Calculated properties

crystal  system  functional  remark  core-level Al 2p binding-energy shift (relative to the mean line inside the amorphous Al2O3) [eV]
Al₂O₃-covered, gallium-terminated GaAs(001)  Al atom (bonded to 4 O at 1.75 to 1.81 Å; 1.0 Å into the amorphous Al2O3 from the interface) in a stack  r²SCAN ΔSCF on HSE06 geometries  atoms' shifts narrowly missed their lab check; one small model of the interface; the frozen core made Al's shifts 12% off in test molecules  -0.51